According to TPSS, LiYSSe (space group No. 160) has a mean atomic volume of 21.4 Å³ per atom.
At the HSE06 level, LaAuGa2 (space group No. 166) (under biaxial strain of +3% in the (0001) plane, other dimensions fixed) (remark: without LO-TO splitting) shows an ω_max(Γ) of 157 cm^-1.
At the PBEsol level, ordered Zn0.75Hg0.25Se (space group No. 8) shows a compression modulus of 60 GPa.
At the HSE06 level, In2Al2N3As (space group No. 6) ((001) plane strained biaxially by -1%) shows a theoretical energy band gap of 0.00 eV.
At the r²SCAN level, Zr2VB4 (space group No. 71) ((001) plane strained biaxially by +2.4%) (remark: without LO-TO splitting) shows an ω_max(Γ) of 879 cm^-1.
At the PBEsol level, Ba4Y3LuO10 (space group Cm) (-3% biaxial strain in the (010) plane) (remark: without LO-TO splitting) shows an ω_max(Γ) of 720 cm^-1.
According to rVV10, GaAlS2Se (space group No. 8) has a mean atomic volume of 23.3 Å³ per atom.
According to HSE06, Hf2InN (space group No. 194) ((11-20) plane strained biaxially by +3%) has a theoretical energy band gap of 0.00 eV.